Computed values

## K2PtCl6-type rubidium hafnium chloride
r²SCAN+rVV10 results
electrons per atom (filled shells, Rb 4p): 6.0
band centre from the valence band top (filled shells, Rb 4p): -8.52 eV
electrons per atom (filled shells, Hf 5d): 2.4
electrons per atom (filled shells, Cl 3p): 5.5
band centre from the valence band top (filled shells, Cl 3p): -1.35 eV

## AgAs15 (P-1, No. 2)
r²SCAN+rVV10 results
electrons per atom (filled shells, Ag 4d): 9.8
band centre from the valence band top (filled shells, Ag 4d): -4.18 eV
electrons per atom (filled shells, As 4s): 1.7
band centre from the valence band top (filled shells, As 4s): -10.79 eV
electrons per atom (filled shells, As 4p): 3.2
band centre from the valence band top (filled shells, As 4p): -3.58 eV

## Ga2Au9Sr3 (Immm, No. 71)
r2SCAN results
electrons per atom (filled shells, Au 5d): 9.8
band centre from the Fermi level (filled shells, Au 5d): -4.50 eV
electrons per atom (filled shells, Ga 4s): 1.6
band centre from the Fermi level (filled shells, Ga 4s): -6.21 eV
electrons per atom (filled shells, Ga 4p): 2.5
band centre from the Fermi level (filled shells, Ga 4p): -3.52 eV

## Ni5(PO4)4 (P-1)
r²SCAN+U results
electrons per atom (filled shells, Ni 3d): 8.1
band centre from the valence band top (filled shells, Ni 3d): -2.85 eV
electrons per atom (filled shells, P 3p): 1.0
band centre from the valence band top (filled shells, P 3p): -5.40 eV
electrons per atom (filled shells, O 2p): 5.1
band centre from the valence band top (filled shells, O 2p): -3.35 eV